According to hybrid DFT (HSE06), ordered MgSe$_{0.5}$Te$_{0.5}$ in I$\bar{4}$2d, no. 122 has a calculated smallest direct gap of 3.218 eV.
According to PET-OMat-S (machine-learned potential), ordered Cd$_{0.375}$Hg$_{0.625}$S$_{0.75}$Se$_{0.25}$ in P3m1, no. 156 (remark: without LO-TO splitting) has a top optical phonon of 271 cm⁻¹.
At the DFT (r2SCAN) level, SnSi$_6$C in P3m1, no. 156 shows a bulk modulus of 92 GPa.
At the PET-MAD-S 1.6 (machine-learned potential) level, Mg6Pd2Zn in P-3m1 shows a shear modulus (Hill average) of 24.42 GPa, a Young's modulus (Hill average) of 64.66 GPa, an elastic constant C11 of 116.6 GPa, an elastic constant C12 of 49.61 GPa, an elastic constant C13 of 24.64 GPa and an elastic constant C33 of 120.9 GPa.
At the DFT-PBEsol level, CdVO3 in Cmcm shows a shear modulus (Hill average) of 21.69 GPa, a Young's modulus (Hill average) of 60.85 GPa, a largest spin moment on one atom of 0.737 μB, a Poisson's ratio (Hill average) of 0.403, a longitudinal speed of sound in a polycrystal of 5.512 km/s and a transverse speed of sound in a polycrystal of 2.223 km/s.
According to DFT (r2SCAN), ZnBeGe$_2$As$_4$ in I$\bar{4}$, no. 82 (+1% [110] uniaxial strain) has a lowest optical phonon at the zone centre (negative if imaginary) of 90.72 cm⁻¹.
At the hybrid DFT (HSE06) level, InHHfF6 in P1 shows a mean electron mass of 0.80 electron masses.
At the PET-OMat-S+D3(BJ) (machine-learned potential) level, KHgInBr6 in P312 shows a lowest optical phonon at the zone centre (negative if imaginary) of 19.85 cm⁻¹.
According to WC, β-platinum dioxide (-4.5% [001] uniaxial strain) has a calculated smallest direct gap of 0.976 eV.
According to LDA+U, AlVO$_4$ (aluminum vanadate) in F$\bar{4}$3m, no. 216 (remark: without LO-TO splitting) has a top optical phonon of 1048 cm⁻¹.
At the DFT-PBEsol level, ScCuS2 in P-421m shows an energy of formation of -1.33 eV per atom.
At the DFT (r2SCAN) level, Hf$_2$CS in R3m, no. 160 (remark: doubtful) shows a resistivity at 300 K of 36.1 μΩ cm.